AlN with 8.33% cation-site Sc doping in the layered-hexagonal (h-BN-type) phase, layers held planar (in-plane lattice fixed to that of wurtzite (0001) at +2% biaxial strain, one Al$_{44}$Sc$_4$N$_{48}$ special quasirandom structure) was studied in r²SCAN+rVV10 (remark: not checked against measurements), where its energy relative to the wurtzite film equals 234.2 meV per formula unit. h-BN-like layered hexagonal ZnO (layers held flat) (epitaxially strained to the (0001) plane of the wurtzite phase at 0% biaxial strain) was studied in r²SCAN+rVV10 (remark: not checked against measurements), where its energy relative to the wurtzite film equals 251.5 meV per formula unit. Within r²SCAN+rVV10, AlN with 50% cation-site Sc doping in the layered-hexagonal (h-BN-type) phase, layers held planar (in-plane lattice fixed to that of wurtzite (0001) at +1% biaxial strain, one Al$_{24}$Sc$_{24}$N$_{48}$ special quasirandom structure) (remark: not checked against measurements) is found to have an energy relative to the wurtzite film of 40.9 meV per formula unit. AlN with 33.3% cation-site Sc doping in the layered-hexagonal (h-BN-type) phase, layers held planar (in-plane lattice fixed to that of wurtzite (0001) at -2% biaxial strain, one Al$_{32}$Sc$_{16}$N$_{48}$ special quasirandom structure) was studied in LDA (remark: not checked against measurements), where its energy relative to the wurtzite film equals 325.5 meV per formula unit. Within GGA-PBEsol, layered hexagonal (held flat) GaN with Y on 33.3% of the cation sites (clamped to the wurtzite phase's (0001) plane at +2% biaxial strain, one quasi-random Ga32Y16N48 cell) (remark: not checked against measurements) is found to have an energy relative to the wurtzite film of 232.5 meV per formula unit. Within r²SCAN, GaN with 8.33% cation-site Lu doping in the layered-hexagonal (h-BN-type) phase, layers held planar (in-plane lattice fixed to that of wurtzite (0001) at +1% biaxial strain, one Ga$_{44}$Lu$_4$N$_{48}$ special quasirandom structure) (remark: not checked against measurements) is found to have an energy relative to the wurtzite film of 462.6 meV per formula unit. Within r²SCAN, GaN with 41.7% cation-site Sc doping in the layered-hexagonal (h-BN-type) phase, layers held planar (in-plane lattice fixed to that of wurtzite (0001) at +3% biaxial strain, one Ga$_{28}$Sc$_{20}$N$_{48}$ special quasirandom structure) (remark: not checked against measurements) is found to have an energy relative to the wurtzite film of 127.9 meV per formula unit. Within r²SCAN+rVV10, layered hexagonal (held flat) Al0.67Sc0.33N with B on 16.7% of the cation sites (clamped to the wurtzite phase's (0001) plane at +3% biaxial strain, one quasi-random Al24Sc16B8N48 cell) (remark: not checked against measurements) is found to have an energy relative to the wurtzite film of 163.7 meV per formula unit. GaN with 33.3% cation-site Sc doping in the layered-hexagonal (h-BN-type) phase, layers held planar (in-plane lattice fixed to that of wurtzite (0001) at -3% biaxial strain, one Ga$_{32}$Sc$_{16}$N$_{48}$ special quasirandom structure) was studied in LDA (remark: not checked against measurements), where its energy relative to the wurtzite film equals 498.1 meV per formula unit. GaN with 8.33% cation-site La doping in the layered-hexagonal (h-BN-type) phase, layers held planar (in-plane lattice fixed to that of wurtzite (0001) at +3% biaxial strain, one Ga$_{44}$La$_4$N$_{48}$ special quasirandom structure) was studied in r²SCAN (remark: not checked against measurements), where its energy relative to the wurtzite film equals 392.5 meV per formula unit. GaN with 33.3% cation-site In doping in the layered-hexagonal (h-BN-type) phase, layers held planar (in-plane lattice fixed to that of wurtzite (0001) at +2% biaxial strain, one Ga$_{32}$In$_{16}$N$_{48}$ special quasirandom structure) was studied in HSE06 on r²SCAN+rVV10 geometries (remark: not checked against measurements), where its energy relative to the wurtzite film equals 432.9 meV per formula unit. Within HSE06 on r²SCAN+rVV10 geometries, layered hexagonal (held flat) Al0.75Sc0.25N with Y on 8.33% of the cation sites (clamped to the wurtzite phase's (0001) plane at -2% biaxial strain, one quasi-random Al32Sc12Y4N48 cell) (remark: not checked against measurements) is found to have an energy relative to the wurtzite film of 412.4 meV per formula unit. GaN with 50% cation-site Sc doping in the layered-hexagonal (h-BN-type) phase, layers held planar (in-plane lattice fixed to that of wurtzite (0001) at 0% biaxial strain, one Ga$_{24}$Sc$_{24}$N$_{48}$ special quasirandom structure) was studied in HSE06 on r²SCAN+rVV10 geometries (remark: not checked against measurements), where its energy relative to the wurtzite film equals 183.3 meV per formula unit. layered hexagonal (held flat) GaN with B on 16.7% of the cation sites (clamped to the wurtzite phase's (0001) plane at 0% biaxial strain, one quasi-random Ga40B8N48 cell) was studied in LDA (remark: not checked against measurements), where its energy relative to the wurtzite film equals 436.6 meV per formula unit. Mg/Ta co-substituted AlN in the layered hexagonal phase, kept flat, with cation-site fractions of 16.7% and 8.33%, respectively (in-plane lattice fixed to that of wurtzite (0001) at -3% biaxial strain, one Al$_{36}$Mg$_8$Ta$_4$N$_{48}$ special quasirandom structure) was studied in r²SCAN+rVV10 (remark: not checked against measurements), where its energy relative to the wurtzite film equals 564.6 meV per formula unit. layered hexagonal (held flat) AlN with B on 4.17% of the cation sites (clamped to the wurtzite phase's (0001) plane at -3% biaxial strain, one quasi-random Al46B2N48 cell) was studied in r²SCAN (remark: not checked against measurements), where its energy relative to the wurtzite film equals 650.0 meV per formula unit. layered hexagonal (held flat) GaN with Sc on 25% of the cation sites (clamped to the wurtzite phase's (0001) plane at +1% biaxial strain, one quasi-random Ga36Sc12N48 cell) was studied in HSE06 on r²SCAN+rVV10 geometries (remark: not checked against measurements), where its energy relative to the wurtzite film equals 340.4 meV per formula unit. AlN with 16.7% cation-site B doping in the layered-hexagonal (h-BN-type) phase, layers held planar (in-plane lattice fixed to that of wurtzite (0001) at +3% biaxial strain, one Al$_{40}$B$_8$N$_{48}$ special quasirandom structure) was studied in HSE06 on r²SCAN+rVV10 geometries (remark: not checked against measurements), where its energy relative to the wurtzite film equals 253.0 meV per formula unit. Within HSE06 on r²SCAN+rVV10 geometries, AlN with 41.7% cation-site Sc doping in the layered-hexagonal (h-BN-type) phase, layers held planar (in-plane lattice fixed to that of wurtzite (0001) at -2% biaxial strain, one Al$_{28}$Sc$_{20}$N$_{48}$ special quasirandom structure) (remark: not checked against measurements) is found to have an energy relative to the wurtzite film of 309.4 meV per formula unit. h-BN-like layered hexagonal AlN (layers held flat) (epitaxially strained to the (0001) plane of the wurtzite phase at -2% biaxial strain) was studied in LDA (remark: not checked against measurements), where its energy relative to the wurtzite film equals 583.8 meV per formula unit. Within GGA-PBEsol, GaN with 16.7% cation-site Lu doping in the layered-hexagonal (h-BN-type) phase, layers held planar (in-plane lattice fixed to that of wurtzite (0001) at +2% biaxial strain, one Ga$_{40}$Lu$_8$N$_{48}$ special quasirandom structure) (remark: not checked against measurements) is found to have an energy relative to the wurtzite film of 338.2 meV per formula unit. Al$_{0.67}$Sc$_{0.33}$N with 16.7% cation-site Ga doping in the layered-hexagonal (h-BN-type) phase, layers held planar (in-plane lattice fixed to that of wurtzite (0001) at -2% biaxial strain, one Al$_{24}$Sc$_{16}$Ga$_8$N$_{48}$ special quasirandom structure) was studied in GGA-PBEsol (remark: not checked against measurements), where its energy relative to the wurtzite film equals 371.9 meV per formula unit. Within r²SCAN, layered hexagonal (held flat) GaN with Sc on 8.33% of the cation sites (clamped to the wurtzite phase's (0001) plane at -3% biaxial strain, one quasi-random Ga44Sc4N48 cell) (remark: not checked against measurements) is found to have an energy relative to the wurtzite film of 628.7 meV per formula unit. layered hexagonal (held flat) ZnO with Mg on 33.3% of the cation sites (clamped to the wurtzite phase's (0001) plane at +2% biaxial strain, one quasi-random Zn32Mg16O48 cell) was studied in HSE06 on r²SCAN+rVV10 geometries (remark: not checked against measurements), where its energy relative to the wurtzite film equals 135.7 meV per formula unit. layered hexagonal (held flat) GaN with La on 16.7% of the cation sites (clamped to the wurtzite phase's (0001) plane at 0% biaxial strain, one quasi-random Ga40La8N48 cell) was studied in HSE06 on r²SCAN+rVV10 geometries (remark: not checked against measurements), where its energy relative to the wurtzite film equals 444.3 meV per formula unit. AlN with 16.7% cation-site La doping in the layered-hexagonal (h-BN-type) phase, layers held planar (in-plane lattice fixed to that of wurtzite (0001) at +1% biaxial strain, one Al$_{40}$La$_8$N$_{48}$ special quasirandom structure) was studied in r²SCAN+rVV10 (remark: not checked against measurements), where its energy relative to the wurtzite film equals 404.0 meV per formula unit. Within GGA-PBEsol, Al$_{0.75}$Sc$_{0.25}$N with 8.33% cation-site La doping in the layered-hexagonal (h-BN-type) phase, layers held planar (in-plane lattice fixed to that of wurtzite (0001) at +3% biaxial strain, one Al$_{32}$Sc$_{12}$La$_4$N$_{48}$ special quasirandom structure) (remark: not checked against measurements) is found to have an energy relative to the wurtzite film of 135.9 meV per formula unit. AlN with 16.7% cation-site Y doping in the layered-hexagonal (h-BN-type) phase, layers held planar (in-plane lattice fixed to that of wurtzite (0001) at -2% biaxial strain, one Al$_{40}$Y$_8$N$_{48}$ special quasirandom structure) was studied in r²SCAN (remark: not checked against measurements), where its energy relative to the wurtzite film equals 530.9 meV per formula unit. AlN with 25% cation-site Sc doping in the layered-hexagonal (h-BN-type) phase, layers held planar (in-plane lattice fixed to that of wurtzite (0001) at -2% biaxial strain, one Al$_{36}$Sc$_{12}$N$_{48}$ special quasirandom structure) was studied in LDA (remark: not checked against measurements), where its energy relative to the wurtzite film equals 394.9 meV per formula unit. ZnO with 66.7% cation-site Mg doping in the layered-hexagonal (h-BN-type) phase, layers held planar (in-plane lattice fixed to that of wurtzite (0001) at +1% biaxial strain, one Mg$_{32}$Zn$_{16}$O$_{48}$ special quasirandom structure) was studied in r²SCAN (remark: not checked against measurements), where its energy relative to the wurtzite film equals 88.8 meV per formula unit. Within LDA, AlN with 8.33% cation-site In doping in the layered-hexagonal (h-BN-type) phase, layers held planar (in-plane lattice fixed to that of wurtzite (0001) at -2% biaxial strain, one Al$_{44}$In$_4$N$_{48}$ special quasirandom structure) (remark: not checked against measurements) is found to have an energy relative to the wurtzite film of 622.9 meV per formula unit. Within GGA-PBEsol, Mg/Ta co-substituted AlN in the layered hexagonal phase, kept flat, with cation-site fractions of 25% and 12.5%, respectively (in-plane lattice fixed to that of wurtzite (0001) at -2% biaxial strain, one Al$_{30}$Mg$_{12}$Ta$_6$N$_{48}$ special quasirandom structure) (remark: not checked against measurements) is found to have an energy relative to the wurtzite film of 339.5 meV per formula unit.